{"formula": "NaYSSe", "sg": "R3m", "xc": "LDA", "reciprocal of the direction-averaged inverse hole effective mass [m₀]": 0.496}
{"formula": "NbSe2Br2", "sg": "C2/m", "case": "sheet, 1 layer", "xc": "rVV10", "remark": "doubtful", "reciprocal of the direction-averaged inverse hole effective mass [m₀]": 3.184}
{"formula": "WMoSe₂Te₂", "sg": "Cm", "case": "free-standing 2D crystal, layer count 3", "xc": "r²SCAN+D3(BJ)", "reciprocal of the direction-averaged inverse hole effective mass [m₀]": 2.268}
{"formula": "Mg2SeIBr", "sg": "C2/m", "xc": "r²SCAN+D3(BJ)", "remark": "doubtful", "reciprocal of the direction-averaged inverse hole effective mass [m₀]": 0.633}
{"formula": "Rb₃TcO₄", "sg": "I4̄2m", "xc": "r²SCAN", "remark": "doubtful", "reciprocal of the direction-averaged inverse hole effective mass [m₀]": 5.755}
{"formula": "CaYPS", "sg": "R3m", "xc": "r²SCAN+rVV10", "reciprocal of the direction-averaged inverse hole effective mass [m₀]": 0.467}
{"formula": "Hf₃Pt₂Se₁₀", "sg": "C2/m", "xc": "vdW-DF-C09", "reciprocal of the direction-averaged inverse hole effective mass [m₀]": 0.554}
{"formula": "RhAsTe", "sg": "Pca2₁", "xc": "GGA-PBEsol", "reciprocal of the direction-averaged inverse hole effective mass [m₀]": 0.276, "shear modulus (VRH average) [GPa]": 80.12, "Young's modulus (Voigt–Reuss–Hill average) [GPa]": 200.7, "Hill-averaged Poisson ratio": 0.253, "aggregate compressional wave velocity V_P [km/s]": 5.277}
{"formula": "Cd₂ZnS₂Te", "sg": "Cm", "xc": "GGA-PBEsol", "reciprocal of the direction-averaged inverse hole effective mass [m₀]": 0.567, "shear modulus (VRH average) [GPa]": 19.68, "Young's modulus (Voigt–Reuss–Hill average) [GPa]": 52.94, "Hill-averaged Poisson ratio": 0.345, "aggregate compressional wave velocity V_P [km/s]": 3.982}
{"formula": "Cs2GeBr5I", "sg": "I4mm", "xc": "GGA-PBEsol", "remark": "doubtful: the gap is so narrow that the bands may be inverted", "reciprocal of the direction-averaged inverse hole effective mass [m₀]": 0.776}
{"formula": "Al₆PAs₅", "sg": "C2", "xc": "vdW-DF-cx", "reciprocal of the direction-averaged inverse hole effective mass [m₀]": 0.254}
{"formula": "TaNbO₅", "sg": "Cm", "xc": "r²SCAN", "remark": "doubtful: it relaxed to a cell whose proportions differ from the given one's by over 8%", "reciprocal of the direction-averaged inverse hole effective mass [m₀]": 1.248, "shear modulus (VRH average) [GPa]": 24.34, "Young's modulus (Voigt–Reuss–Hill average) [GPa]": 64.80, "energy of mixing ΔE_mix (reference states: Nb₂O₅ and Ta₂O₅, both in space group C2/m) [meV per atom]": 1.989, "Hill-averaged Poisson ratio": 0.331, "aggregate compressional wave velocity V_P [km/s]": 4.458}